Simulation summary

Q: What does r2SCAN+rVV10//rev-vdW-DF2 give for the reaction HfH(NH2)Cl* → HfH(NH2)* + Cl* on Hf/N-terminated HfN(100) (remark: this method puts whole depositions too far uphill)?
A: The reaction energy relative to isolated adsorbed species, without coadsorbate interactions is 0.35 eV.

Task: estimate the r2SCAN+rVV10//rev-vdW-DF2 result for the reaction Ru(Cp)* → Ru* + (Cp)* on Al-terminated RuAl(100) precovered with 7.4 Al per nm² (1.07 nm² cell) (remark: this method puts whole depositions too far uphill).
Answer: reaction energy relative to isolated adsorbed species, without coadsorbate interactions 1.99 eV

Q: What does rev-vdW-DF2 give for the reaction Al(C2H5)3Cl* → Al(C2H5)2Cl* + C2H5* on Al/Cu-terminated θ-CuAl2(101) (remark: this method puts whole depositions too far uphill)?
A: The reaction energy relative to isolated adsorbed species, without coadsorbate interactions is -0.80 eV.

Q: What does r2SCAN+rVV10//rev-vdW-DF2 give for CH$_3$CHCH$_2$* dissociation to CH$_3$CHCH* + H* at the (100) surface of rhodium (remark: not checked against measurements)?
A: The reaction energy relative to isolated adsorbed species, without coadsorbate interactions is -0.27 eV.

Task: estimate the rev-vdW-DF2 result for dissociation of adsorbed Ir(cyclo[CCHCHCHCH])(CH$_2$CHCHCH$_2$) into Ir(CH$_2$CHCHCH$_2$)* and cyclo[CCHCHCHCH]* on Ir(100) (remark: this method puts whole depositions too far uphill; an adsorbate's ring lies on the surface, and has nearly left its metal).
Answer: reaction energy relative to isolated adsorbed species, without coadsorbate interactions 0.39 eV

Task: estimate the RPBE//r2SCAN+rVV10 result for the ligand transfer F* + HCOOH → HCOO* + HF, which hands HCOO to a top Sc atom (originally bonded to 5 F) on ScF3(100) at its fivefold site (1.62 nm² cell) (remark: not checked against measurements; the product has a lower form).
Answer: reaction energy ΔE = E(separated products) − E(separated reactants) 0.38 eV and product desorption energy 0.79 eV

Q: What does rev-vdW-DF2 give for the elementary step *SiHF$_2$ → *SiF$_2$ + *H on tetragonal-phase MoSi$_2$(110) with mixed Mo/Si termination (remark: not checked against measurements)?
A: The reaction energy relative to isolated adsorbed species, without coadsorbate interactions is 0.03 eV.

Task: estimate the r2SCAN on r2SCAN+rVV10 geometries result for the reaction Si-N + H2 → Si-H + H-N of one molecule with one Si-N bond in a-SiCN:H (21 at.% H, Si$_{46}$N$_{32}$C$_{26}$H$_{28}$) (at one 1.84 Å bond picked for a low product, with the attacked Si bonded to 1 N and 3 C, and the leaving N to 3 Si at angles of 84° and 132° to the bond) (remark: the same calculation in r2SCAN+rVV10 missed its lab check on reaction energies; the glass is a bond-switching model; this glass's gap and easiest reactions may be those of defects).
Answer: net reaction energy E$_{rxn}$ (reference: molecule in vacuum and empty glass matrix, negative values favorable) -0.78 eV

Q: What does r2SCAN+rVV10//rev-vdW-DF2 give for the reaction Co(tmeda)Cl2* + SiI3* → Co(tmeda)Cl* + SiClI3* on Si-terminated CoSi2(111) (tmeda: tetramethylethylenediamine) (remark: this method puts whole depositions too far uphill)?
A: The reaction energy relative to isolated adsorbed species, without coadsorbate interactions is 1.14 eV.

Task: estimate the RPBE//rev-vdW-DF2 result for CH$_3$NC(CH$_3$)NCH$_2$* → CH$_3$NC(CH$_2$)NCH$_2$* + H* on Al/Cu-terminated η2-CuAl(001) (axes b < c < a) (remark: not checked against measurements).
Answer: reaction energy relative to isolated adsorbed species, without coadsorbate interactions 1.08 eV

Q: What does RPBE//rev-vdW-DF2 give for the reaction Ti(CH3)2Cp2* → Ti(CH3)Cp2* + CH3* on Si/Ti-terminated Ti5Si3(0001) (remark: this method puts whole depositions too far uphill; the program warned about an electronic state; an adsorbate's ring lies on the surface, and has nearly left its metal)?
A: The reaction energy relative to isolated adsorbed species, without coadsorbate interactions is -1.80 eV.

Q: What does RPBE//r2SCAN+rVV10 give for the etch step (*Ge)2(*SiF)SiF + F(g) → Si-F-Si, with the radical bridging the two atoms whose bond has parted (F• breaking the Si-Si dimer bond; Ge in place of two of the site's Si neighbours) on Si(100)-(2×1) slab fully F-capped at the dimers, one F per dimer atom (1.18 nm² supercell) (remark: not checked against measurements; its electronic state is in doubt)?
A: The E(product) − E(separated reactants) is -3.26 eV.